PBEsol gives the band of the O-H stretch of weakly hydrogen-bonded OH bonded to Si (the 2nd highest in wavenumber of 3 such; one mode per cell) at the reacting site after the step O-H* + HfI4 → O-HfI3* + HI on α-cristobalite SiO2(101) with 4.9 single silanols per nm² (1.6 nm² cell) (remark: the product may have lower forms) an average bond length for the stretching mode of 0.983 Å.
HSE06-D3(BJ)//r2SCAN+rVV10 gives the etch step (*Si)GeF3 + HF(g) → *SiH + GeF4(g) (HF breaking the last Ge-Si back bond; once the site has reacted with 2 HF) on Si$_{0.5}$Ge$_{0.5}$(100)(2×1) with two H per dimer (one on each atom) (at the Ge that starts bonded to F at 1.73, F at 1.75, F at 1.75 and Si at 2.39 Å, whose 2.39 Å bond breaks, 1.22 nm² cell) (remark: r2SCAN+rVV10 missed its lab check on barriers; may include the relief of strain in an etched pit; one random arrangement of the alloy) a reverse barrier height measured from the adsorbed product state of 1.95 eV.